Computed values

* Ni3Bi4 [C2/m], (001) in-plane biaxial strain of +3%: LDA average DOS within approximately ±0.2 eV of the Fermi level 0.551 states/eV per atom
* NaAg [Fd-3m], on the lattice of NaIn: LDA average DOS within approximately ±0.2 eV of the Fermi level 0.305 states/eV per atom, Fermi velocity averaged over the Fermi surface 9.039 10⁵ m/s